Task: estimate the HSE06+D3(BJ) result for TaNbS4 [P-3m1, no. 164] (superlattice with a 2 + 2 repeat).
Answer: ΔHf -1.28 eV atom⁻¹

Q: What does GGA-PBEsol give for HfLi2AgAuHg [Pc, no. 7] (superlattice with a 2 + 2 repeat)?
A: The ΔHf is -0.21 eV atom⁻¹.

Task: estimate the HSE result for GdScCu4 [Pmma, no. 51] (superlattice with a 1 + 1 repeat).
Answer: ΔHf -0.18 eV atom⁻¹

Q: What does DFT-LDA give for Au2MnRhS4 [P2/c, no. 13] (superlattice with a 2 + 2 repeat) (remark: doubtful: it includes the strain energy of another functional's geometry)?
A: The ΔHf is -0.42 eV atom⁻¹.

Task: estimate the AM05 result for ZrTiPt2Ni2Cd2 [P-4m2] (2 + 2 superlattice) (remark: doubtful: it includes the strain energy of another functional's geometry).
Answer: ΔHf -0.46 eV atom⁻¹

Task: estimate the PET-OMAD-S (machine-learned potential) result for InCu [P6_3/mmc, no. 194].
Answer: ΔHf 0.04 eV atom⁻¹

Task: estimate the HSE result for Ca4Cu3Ag3Ga2 [R-3m, no. 166] (superlattice with a 1 + 1 repeat) (remark: doubtful: it includes the strain energy of another functional's geometry).
Answer: ΔHf -0.23 eV atom⁻¹

Q: What does SCAN give for IrRhSi2 [Pmn2_1, no. 31] (superlattice with a 2 + 2 repeat) (remark: doubtful: it includes the strain energy of another functional's geometry)?
A: The ΔHf is -0.82 eV atom⁻¹.